crystal, case, functional, remark, "bulk stress σxx at the same strain (x along the 4.96 Å in-plane cell edge, tension positive) [GPa]", "σ22 for bulk material strained to match the film (axis 2 in-plane and perpendicular to the 4.96 Å cell edge, tension positive) [GPa]", magnitude of the in-plane shear component of the bulk stress tensor at the same strain (x along the 4.96 Å cell vector) [GPa]
unsupported 8-cation-layer (101) slab cleaved from ferroelectric o-Hf0.5Zr0.5O2 (Pca21), "polar axis c, Hf and Zr in alternate planes, at -1.5% biaxial strain, bare, faces named by its polarization as cut", r2SCAN+rVV10, not checked against measurements, -6.52, -5.91, 0.06